Calculated properties

Q: What does r2SCAN on r2SCAN+rVV10 geometries give for the reaction Si-CH3 + NH3 → Si-NH2 + CH4 of one molecule with one Si-CH3 bond in amorphous hydrogenated silicon carbonitride (a-SiCN:H) containing 39 at.% hydrogen (Si36N22C28H54 model) (at one 1.87 Å bond picked as typical, with the attacked Si bonded to 1 N and 3 C, and the leaving C to 3 H and 1 Si at angles of 105°, 113° and 116° to the bond) (remark: the same calculation in r2SCAN+rVV10 missed its lab check on reaction energies; the glass is a bond-switching model)?
A: The energy change on reaction (starting from the free gas and the empty glass, by-product lost to the gas phase, negative if energetically favoured) is -0.85 eV.

Q: What does r2SCAN+rVV10//rev-vdW-DF2 give for the reaction Mo(CH2CHCH2)Cp(CO)2* + H* → MoCp(CO)2* + CH3CHCH2* on Mo(110) (remark: this method puts whole depositions too far uphill)?
A: The ΔEr (each adsorbed species calculated separately) is -0.67 eV.

Q: What does rev-vdW-DF2//r2SCAN+rVV10 give for the reaction RuCp2 → C10H9Ru* + H* (by C-H scission, and then H2O leaves to the gas, taking the surface's OH with it; RuCp2 = bis(cyclopentadienyl)ruthenium) on Cu2O(100) with a bridging OH density of 5.6 nm⁻², as a model of the native oxide on Cu (1.43 nm² cell) (remark: not checked against measurements; the gaseous product is hardly bound there)?
A: The E(adsorbed products) − E(separated reactants) is 0.41 eV.

Q: What does optB88-vdW//r2SCAN+rVV10 give for the reaction O-H* + Zr(NMe2)4 → O-Zr(NMe2)3* + HNMe2 (Zr(NMe2)4 = tetrakis(dimethylamido)zirconium) at a full inhibitor layer of acetic acid (bound by AcOH + OH* → C2H3O2* + H2O; 4.5 per nm²), less one molecule per cell, on hydroxylated m-ZrO2(-111), bridging OH coverage 4.5 nm⁻² (1.33 nm² cell) (remark: not checked against measurements)?
A: The E(adsorbed products) − E(separated reactants) is -1.76 eV and the overall energy change of reaction from isolated reactants to isolated products is -2.03 eV.